We ran HSE06-D3(BJ)//r2SCAN+rVV10 on the reaction Ge (adatom) + Ga (top layer) → Ge (top layer) + Ga (adatom) (incorporation of an adatom) on clean GaN(11-20) (1.14 nm² cell) (remark: not checked against measurements) and found that its incorporation energy (negative if favourable) is -0.56 eV.
When Al-Nb co-doped m-HfO$_2$ (P21/c), 6.25 cat% Al and 6.25 cat% Nb (epitaxial constraint: polar phase (001), biaxial strain 0%, orientation of lowest energy for this phase, 1 SQS, Hf$_{28}$Al$_2$Nb$_2$O$_{64}$) is calculated with r2SCAN+rVV10, the ECN of O is 3.3 and the average first-shell bond length of O is 2.107 angstrom.
When an O vacancy with added H near the interface of amorphous SiO2 on amorphous InGaZnO4 (2.2 Å into the amorphous InGaZnO4 from interface 1) is calculated with r²SCAN (remark: one site in one model; one charge is only metastable; the glass itself may hold the carrier; the passivant doesn't stay bonded at the defect; includes a wider rearrangement of the stack; its depth differs with its charge; the same calculation in HSE06 missed its lab check), the defect level (+3/+1) above E$_V$ of a-InGaZnO$_4$ is 1.70 eV.
When the aqueous-phase reaction of H$_2$F$_3$⁻ with Si(OH)$_3$-SiH$_3$ (Si cluster model) that breaks the Si-Si bond (3 added explicit waters, c(etchant) = 1 mol/L, along the associative path) is calculated with ωB97M-V/SMD//B3LYP-D4 (remark: this method missed its lab check), the free energy of the pre-reaction complex with respect to the isolated reactants at 25 °C is 10.2 kJ/mol, the first transition-state free energy referenced to the reactants at infinite separation (silicon–fluorine bond formation, 25 °C) is 50.9 kJ/mol, the Gibbs free energy of the intermediate (adduct) relative to the separated reactants at 25 °C is 33.2 kJ/mol, the relative Gibbs energy of TS2 at 25 °C (Si-Si bond cleavage and 4 H transfers, separated reactants = 0) is 50.4 kJ/mol and the relative Gibbs energy of the post-reaction complex (25 °C, separated reactants as zero) is -128.1 kJ/mol.